Simulation summary

crystal; system; method; theoretical smallest direct gap [eV]; experiment
(110) MgO surface; 12.0 Å film; PBE0@PBE; 4.374; bulk MgO (magnesia, Fm-3m): band gap = 7.8 eV